Simulation summary

Li₂MgPt₂Si₂ (R-3m) | r2SCAN | field gradient's asymmetry (Pt) 0.00